Task: estimate the r²SCAN+rVV10 result for a film of BeO2H2(011) [P2_12_12_1] on Si(100) [Fd-3m].
Answer: minimum distance across the interface d_min 1.74 Å and dipole-induced potential shift at the interface -1.51 eV

Task: estimate the r²SCAN+rVV10 result for a film of Fe(110) [Im-3m] on Ga2AsP(100) [P-4m2] [zincblende (110)].
Answer: minimum distance across the interface d_min 2.28 Å and dipole-induced potential shift at the interface 0.654 eV

Task: estimate the r²SCAN+rVV10 result for a film of Ti2AlC(0001) [P6_3/mmc] on ScTaO4(110) [P2/c].
Answer: minimum distance across the interface d_min 1.99 Å and dipole-induced potential shift at the interface 1.52 eV

Q: What does r²SCAN+rVV10 give for P6/mmm AlB2(10-12) on I41/amd YVO4(100)?
A: The minimum distance across the interface d_min is 1.82 Å and the dipole-induced potential shift at the interface is 0.403 eV.

Task: estimate the r²SCAN+rVV10 result for a film of Pd3Te2(110) [Cmcm] on Cs2HgO2(101) [I4/mmm].
Answer: minimum distance across the interface d_min 2.20 Å and dipole-induced potential shift at the interface 2.75 eV

Q: What does r²SCAN+rVV10 give for a film of LaTe(100) [Fm-3m] on Si2CN4(100) [Aea2]?
A: The minimum distance across the interface d_min is 2.32 Å and the dipole-induced potential shift at the interface is -1.49 eV.

Q: What does r²SCAN+rVV10 give for a film of Ni3S2(10-11) [R32] on BaO2(110) [I4/mmm]?
A: The minimum distance across the interface d_min is 1.94 Å and the dipole-induced potential shift at the interface is 1.97 eV.

Q: What does r²SCAN+rVV10 give for P42/mnm TaO2(100) on Cmc21 Si2N2O(010), fit 4?
A: The minimum distance across the interface d_min is 1.62 Å and the dipole-induced potential shift at the interface is -0.417 eV.

Q: What does r²SCAN+rVV10 give for a film of SnS2(0001) [P-3m1] on SrSi6N8(110) [Imm2]?
A: The minimum distance across the interface d_min is 2.16 Å.

Q: What does r²SCAN+rVV10 give for a film of AlTaO4(010) [Pbcn] on B(10-11) [R-3m]?
A: The minimum distance across the interface d_min is 1.44 Å.

Q: What does r²SCAN+rVV10 give for a film of Mg(0001) [P6_3/mmc] on SrZrO3(001) [Pnma]?
A: The minimum distance across the interface d_min is 1.97 Å and the dipole-induced potential shift at the interface is 1.59 eV.

Task: estimate the r²SCAN+rVV10 result for a film of RbSmSe2(0001) [R-3m] on Si(111) [Fd-3m], coincidence cell 2.
Answer: minimum distance across the interface d_min 3.42 Å

Task: estimate the r²SCAN+rVV10 result for a film of CuAl2(211) [I4/mcm] on TlInS2(0001) [P6_3/mmc].
Answer: minimum distance across the interface d_min 2.53 Å and dipole-induced potential shift at the interface 0.690 eV

Task: estimate the r²SCAN+rVV10 result for a film of Sn(100) [I4_1/amd] on AlSb(110) [F-43m].
Answer: minimum distance across the interface d_min 2.74 Å and dipole-induced potential shift at the interface -0.662 eV

Task: estimate the r²SCAN+rVV10 result for a film of Al(111) [Fm-3m] on YCrO3(001) [Pnma].
Answer: minimum distance across the interface d_min 1.80 Å and dipole-induced potential shift at the interface 0.763 eV

Task: estimate the r²SCAN+rVV10 result for a film of LaRh2(111) [Fd-3m] on InTaO4(010) [P2/c].
Answer: minimum distance across the interface d_min 2.14 Å and dipole-induced potential shift at the interface -1.16 eV

Q: What does r²SCAN+rVV10 give for a film of Cr(100) [Im-3m] on In4Se3(010) [Pnnm]?
A: The minimum distance across the interface d_min is 2.48 Å and the dipole-induced potential shift at the interface is -0.864 eV.

Task: estimate the r²SCAN+rVV10 result for a film of PaAs2(001) [P4/nmm] on ZnTe(100) [F-43m].
Answer: minimum distance across the interface d_min 2.52 Å and dipole-induced potential shift at the interface -0.318 eV

Task: estimate the r²SCAN+rVV10 result for a film of Rb2O(111) [Fm-3m] on SiO2(101) [P4_12_12].
Answer: minimum distance across the interface d_min 2.73 Å and dipole-induced potential shift at the interface -5.97 eV

Q: What does r²SCAN+rVV10 give for a film of AuZn(100) [Pm-3m] on AuSn(0001) [P6_3/mmc], coincidence cell 3?
A: The minimum distance across the interface d_min is 2.50 Å and the V_CPD is -0.0306 eV.

Q: What does r²SCAN+rVV10 give for a film of IrSi(010) [Pnma] on BaPdS2(110) [Cmcm]?
A: The minimum distance across the interface d_min is 2.19 Å and the dipole-induced potential shift at the interface is 2.16 eV.

Q: What does r²SCAN+rVV10 give for P63/mmc Zr(0001) on C2/m Al2O3(100)?
A: The minimum distance across the interface d_min is 2.30 Å and the dipole-induced potential shift at the interface is 1.46 eV.

Q: What does r²SCAN+rVV10 give for Cmcm HfGe2(010) on Cmcm MgTi2O5(001)?
A: The minimum distance across the interface d_min is 2.02 Å and the dipole-induced potential shift at the interface is -0.418 eV.

Q: What does r²SCAN+rVV10 give for a film of NiSi(111) [Pnma] on GeO2(100) [P4_2/mnm]?
A: The minimum distance across the interface d_min is 1.69 Å and the dipole-induced potential shift at the interface is -0.981 eV.